- Sc-Rh-Ir compound Sc3Rh2Ir (P-3m1): DFT (r2SCAN) energy of formation -1.10 eV/atom
- Mg-Zn-Sn compound MgZnSn (F-43m): DFT (PBE) energy of formation -0.02 eV/atom
- TeIBr (P21): r²SCAN+D4 energy of formation -0.17 eV/atom
- rubidium silver vanadium sulfide (RbAg2VS4) (Ama2): r²SCAN+rVV10 energy of formation -0.79 eV/atom
- RaHI (P4/nmm): r²SCAN+rVV10 energy of formation -1.40 eV/atom
- Ca-Cu compound Ca2Cu (Pnma): r²SCAN+rVV10 energy of formation -0.07 eV/atom
- lanthanum tin carbide (La3SnC) (Pm-3m): r²SCAN+rVV10 energy of formation -0.63 eV/atom
- LiNbB4 (P6/mmm): DFT (r2SCAN) energy of formation -0.52 eV/atom
- calcium palladium arsenide (CaPd2As2) (I4/mmm): r²SCAN+rVV10 energy of formation -0.80 eV/atom
- tin fluoride (SnF2) (Pna21): DFT (r2SCAN) energy of formation -2.37 eV/atom; vs measured: SnF2 (C2/c): formation enthalpy = -648.5 kJ/mol (298.15 K)
- NbPtAu (Imm2): DFT (PBEsol) energy of formation -0.48 eV/atom
- LuYO2Te (P4/nmm): DFT (r2SCAN) energy of formation -3.20 eV/atom
- cesium palladium bromide (CsPdBr3) (C2/m): r²SCAN+rVV10 energy of formation -1.02 eV/atom
- platinum lead germanide (Pt5PbGe) (P4/mmm): DFT (r2SCAN) energy of formation -0.26 eV/atom
- ScPS4 (P-1): r²SCAN+rVV10 energy of formation -1.09 eV/atom
- titanium phosphide (Ti3P) (I-4): r²SCAN+rVV10 energy of formation -0.93 eV/atom
- 3R-ZrCl2: rev-vdW-DF2 energy of formation -1.88 eV/atom; vs measured: ZrCl2 (phase not stated): formation enthalpy = -120 kcal/mol (single crystal, 298.15 K)
- Tc2FeP4 (C2/m): DFT (r2SCAN) energy of formation -0.52 eV/atom
- lutetium silver gold oxide (Lu2AgAuO4) (P2/m): DFT (r2SCAN) energy of formation -2.45 eV/atom
- BaC4O4 (I4/mcm): hybrid DFT (HSE06) energy of formation -1.22 eV/atom
- Li-Sc-Cu compound LiScCu2 (Fm-3m): DFT (PBE) energy of formation -0.11 eV/atom
- Li5InO4 (C2/m): r²SCAN+rVV10 energy of formation -2.00 eV/atom
- Ni2GaAl2Si (P-4m2): DFT (r2SCAN) energy of formation -0.46 eV/atom
- K3Nb3MoO12 (R3m): DFT (r2SCAN) energy of formation -2.61 eV/atom